PBEsol run on orthorhombic NbTiO4 [Cmmm] finished: magnetic moment per atom = 0.00 μ_B/atom
r2SCAN run on hexagonal Ga16Au10Na5 [P63/m] finished: heat of formation = -0.30 eV/atom
r²SCAN+rVV10 run on α-Sb2Te3 finished: calculated density = 6.33 g/cc, cohesive energy of the solid = 2.75 eV/atom [observed: density = 6.5 g/cm³ (rhombohedral), cohesive energy = 2.53 eV per atom (heats of formation)]
PBEsol run on Cu2AlBS4 [I-4], temperature: 300 finished: PBEsol phonon thermal conductivity in the c direction at room temperature from the Boltzmann transport equation = 7.95 W/m·K
r2SCAN run on Hf2PbC [P63/mmc], (0001) surface finished: surface energy = 1.46 J m-2
HSE06 run on monoclinic WY2O6 finished: magnetic moment per atom = 0.00 μ_B/atom
Boltzmann equation in r²SCAN run on β-Li3TaO4 [C2/c] finished: off-diagonal share of the lattice thermal conductivity at room temperature from r2SCAN Boltzmann transport = 22.74 %, max-to-min anisotropy ratio of the phonon thermal conductivity at room temperature from r²SCAN BTE calculations = 1.08, lattice thermal conductivity along the least conductive direction at room temperature (r2SCAN) = 2.87 W/m·K, mean relative spectral width of the phonon modes at room temperature from Boltzmann transport theory at the r²SCAN level = 4.33 %, isotropic average of the lattice thermal conductivity tensor at room temperature (Boltzmann transport, r2SCAN meta-GGA) = 2.95 W/m·K
r²SCAN+rVV10 run on tetragonal In5CdLa2 [I4/mmm] finished: magnetic moment per atom = 0.00 μ_B/atom
r²SCAN+U run on monoclinic Ni2Te3O8 [C2/c] finished: atomic volume = 14.2 Å³ per atom
vdW-DF3-opt2 run on TlPbSe2 [Pmmn] finished: atomic volume = 28.4 Å³ per atom
HSE06+D3 run on monoclinic CaK3HP2O8 [C2/m] finished: computed minimum direct band gap = 7.09 eV, calculated density = 2.85 g/cc, energy above the convex hull of competing phases = -23 meV/atom
r2SCAN run on Pt2Cu3 [R-3m] finished: a* minus b* in the CIE L*a*b* colour space = -6.6
r2SCAN run on Eu2SiO4 [P21/c], (010) surface finished: surface energy = 0.83 J m-2
r2SCAN run on monoclinic WLaBO6 [P21] finished: calculated density = 6.18 g/cc, energy above the convex hull of competing phases = 3 meV/atom, cohesive energy of the solid = 6.81 eV/atom
Boltzmann equation in the hybrid HSE06, with Be's mass set to 65.4 run on BeGeAs2 [I-42d], temperature: 300, grain: 20, mass of: Be, mass: 65.4 finished: off-diagonal share of the phonon thermal conductivity at room temperature in an HSE06 BTE calculation with the mass of one atomic species changed = 0.93 %, relative contribution of four-phonon processes to the scattering of heat-carrying modes at room temperature, from the HSE06 Boltzmann transport equation with the atomic mass of one element modified = 6.4 %, phonon mean free path at 50% cumulative lattice thermal conductivity at room temperature (BTE, HSE06, one element's mass changed) = 141.2 nm, HSE06 phonon BTE thermal conductivity in the a direction at room temperature with a modified mass for one atomic species = 41.06 W/m·K, HSE06 phonon thermal conductivity in the b direction at room temperature from Boltzmann transport theory with one element's mass artificially altered = 41.06 W/m·K, lattice thermal conductivity along the c axis at room temperature (BTE, HSE06) with the atomic mass of one element altered = 40.09 W/m·K
r²SCAN+rVV10 run on rhombohedral La3SrTe4 [R-3m] finished: second-largest principal plasma energy ħω_p as a fraction of the largest = 1, solar absorptance αs (flat surface) = 59 %, T_vis (daylight, 10 nm thick film) = 76 %, localised surface plasmon Q factor (−ε1/ε2) for 633 nm light = 0.00, R(633 nm) = 21 %, difference in reflectivity between polarization directions at a wavelength of 633 nm = 3 points